First-principles data

## LaMnGe in P4/nmm, -2% uniaxial strain along [001]
LDA results
net spin moment: 0.5 μB per atom

## Mn<sub>4</sub>Fe<sub>2</sub>PbGa in No. 115
r2SCAN results
remark: not the ground state
net spin moment: 2.1 μB per atom